{"compound": "Sr3Sc4O9", "space_group": "R-3", "method": "HSE06", "E_form [eV per atom]": -3.38}
{"compound": "LaAuGa6", "space_group": "P4/mmm, No. 123", "method": "PET-OMAD-S (machine-learned potential)", "E_form [eV per atom]": -0.38}
{"compound": "Mn2As5P3", "space_group": "P1", "method": "r2SCAN", "E_form [eV per atom]": -0.12}
{"compound": "TaReS3Te", "space_group": "P3m1", "method": "r2SCAN+D3(BJ)", "E_form [eV per atom]": -0.72}
{"compound": "Nb3Si2", "space_group": "P4/mbm, No. 127", "method": "optB88-vdW", "E_form [eV per atom]": -0.57}
{"compound": "MgAu2Sn", "space_group": "Pm, No. 6", "method": "PBEsol", "E_form [eV per atom]": -0.37}
{"compound": "Ag2In", "space_group": "Immm, No. 71", "method": "PET-OMat-S (machine-learned potential)", "E_form [eV per atom]": -0.04}
{"compound": "CaAuZn2Ge", "space_group": "I4mm, No. 107", "method": "MS2", "remark": "doubtful: it includes the strain energy of another functional's geometry", "E_form [eV per atom]": -0.45}